tetragonal MnLiAs [P4/nmm], +1% [110] uniaxial strain by PBEsol => mean transverse strain -0.148 %